Simulation summary

Within LDA, Ni$_2$Al intermetallic (I4/mcm, #140) (8 GPa) is found to have a density of states within about 0.2 eV of the Fermi energy of 0.566 states/eV per atom. Within HSE06, Pb3ZnSSe3 (Amm2) is found to have a heat of formation of -0.57 eV per atom. Li3AgSr4As4 (I-42m) was studied in PBEsol, where its bulk modulus K equals 47 GPa. Within GFN1-xTB (tight binding), GaAl$_2$PAs$_2$ (I$\bar{4}$m2, #119) is found to have a bulk modulus K of 65 GPa. Within evGW0@r²SCAN, Ga$_2$AlPAs$_2$ (P3m1, #156) (+1.5% (0001) biaxial strain, out-of-plane dimension fixed) is found to have a theoretical E$_g$^dir of 2.005 eV. Within HISS, MgCaAuAg (F-43m) (remark: without LO-TO splitting) is found to have a highest optical phonon frequency at Γ of 221 cm-1. Within PET-OMat-S+D3(BJ) (machine-learned potential), ordered Cs$_{0.5}$K$_{0.5}$MgSb (P4mm, #99) is found to have a mean atomic volume of 33.5 Å³/atom. the lutetium bismuth oxide LuBiO$_4$ (P2/c, #13) was studied in PET-OMat-S+D3(BJ) (machine-learned potential), where its bulk modulus K equals 132 GPa. the lithium magnesium iodide Li$_2$MgI$_4$ (C2/m, #12) was studied in evGW0@r²SCAN, where its theoretical E$_g$^dir equals 5.540 eV. Within HSE06+D3(BJ), LuOI (lutetium oxide iodide) (P4/nmm, #129) is found to have a theoretical bandgap of 4.24 eV. the hafnium niobium indium carbide Hf$_2$NbInC (P4/mmm, #123) was studied in PBEsol, where its theoretical bandgap equals 0.00 eV. the sodium copper chloride Na$_3$CuCl$_4$ (I$\bar{4}$2m, #121) was studied in r2SCAN, where its m$_e$* equals 0.44 m₀.